When the (001) surface of MnFeNi2B4 [Imm2] is calculated with r2SCAN, the γ_surf is 2.06 J m-2.